Computed values

At the HSE06+D3(BJ) level, NbF2Cl2 in P2/c (at 4.5 GPa) shows a lowest optical phonon frequency at Γ (imaginary shown as negative) of -135.5 cm⁻¹.

According to r2SCAN, AlRuBa2O6 in No. 225 (+4.5% shear strain between [110] and [001]) (remark: not the ground state) has a lowest optical phonon frequency at Γ (imaginary shown as negative) of 133.1 cm⁻¹.

At the MACE-MPA-0 (machine-learned potential) level, FeMnNb4Ta4 in No. 65 (+2.4% uniaxial strain along [010], other dimensions held) shows a lowest optical phonon frequency at Γ (imaginary shown as negative) of 65.91 cm⁻¹.

According to PET-OMAD-S (machine-learned potential), La6SbAs3Se2 in No. 5 (on the lattice of Y6SbAs3Se2) has a lowest optical phonon frequency at Γ (imaginary shown as negative) of 46.16 cm⁻¹.

At the r2SCAN level, Ca2CuO3 in Immm (-1% uniaxial strain along [100]) shows a lowest optical phonon frequency at Γ (imaginary shown as negative) of 164.9 cm⁻¹.

According to PBEsol, ZnCuNiTa in No. 216 has a lowest optical phonon frequency at Γ (imaginary shown as negative) of 164.2 cm⁻¹, a λ of 0.307 and an electron mean free path λ (300 K) of 5.662 nm.

At the PBEsol level, CuAl2Ta in No. 123 shows a lowest optical phonon frequency at Γ (imaginary shown as negative) of 129.2 cm⁻¹, an e-ph resistivity at room temperature (I ∥ ab) of 8.357 μΩ cm, a phonon-limited resistivity along the c axis at room temperature of 6.622 μΩ cm, a λ of 0.161 and an electron mean free path λ (300 K) of 21.32 nm.

According to HISS, BaCaSe2 in P63/mmc (on the lattice of BaCaS2) has a lowest optical phonon frequency at Γ (imaginary shown as negative) of 65.98 cm⁻¹.

At the PET-MAD-S 1.6 (machine-learned potential) level, Ta2MoZn in P4/mmm shows a lowest optical phonon frequency at Γ (imaginary shown as negative) of 98.36 cm⁻¹.

At the PBEsol level, VLiN2 in No. 122 shows a lowest optical phonon frequency at Γ (imaginary shown as negative) of 266.3 cm⁻¹, an average electronic part of the relative permittivity of 9.454, a directionally averaged long-wavelength refractive index of 3.075 and a ne − no of 0.471.

According to PET-OMAD-S (machine-learned potential), BSi2P in No. 122 has a lowest optical phonon frequency at Γ (imaginary shown as negative) of 196.4 cm⁻¹, an orientation-averaged phonon thermal conductivity at room temperature of 116.7 W/mK, an in-plane (⊥ c) lattice thermal conductivity at room temperature of 117.7 W/mK, a c-axis component of the lattice thermal conductivity tensor at room temperature of 114.8 W/mK and an average κL at room temperature (isotopically pure) of 123.9 W/mK.

At the PBEsol level, CuRb5Sb2 in No. 166 shows a lowest optical phonon frequency at Γ (imaginary shown as negative) of 32.75 cm⁻¹.